DFT results

r2SCAN meta-GGA gives the 3C polytype of SiC (F-43m) with arsenic substituting for 6.25% of the carbon at a dopant density of 3.0×10²¹ cm⁻³ (periodic charge-neutral doping, pristine r2SCAN lattice constants, SOC not included) (remark: not checked against measurements) a shift of the valence band edge on doping (aligned at the host's cores) of 0.136 eV, a spectral weight kept by the valence band edge of 84 %, a share of the valence band edge on As of 14 %, a shift of the conduction band edge on doping (aligned at the host's cores) of -0.200 eV, a spectral weight kept by the conduction band edge of 98 % and a share of the conduction band edge on As of 4.0 %.

r2SCAN meta-GGA predicts that an O atom (bonded to 1 In and 2 Ga; 3.07 Å from the defect) at interstitial H (charge -1; as H on metal; nearest metals Zn at 1.7 Å, In at 2.2 Å, In at 2.2 Å, Ga at 2.9 Å and In at 3.3 Å) in amorphous InGaZnO4 of low density (4.75 g/cm³) (remark: such values missed their lab check; a learned potential made the glass; usually not the lowest form at this charge; includes a lasting rearrangement of the glass) has a quadrupole coupling C_Q of ¹⁷O of 6.06 MHz and a field-gradient asymmetry η of 0.59.